{"compound": "P4/mmm BaNb7O9(001) on I4/mmm Na4OI2(001)", "method": "r²SCAN+rVV10 with HSE06 band edges", "remark": "this method failed a lab check: a barrier's change between two metals on one substrate", "electron barrier [eV]": 1.15, "hole barrier [eV]": 2.57}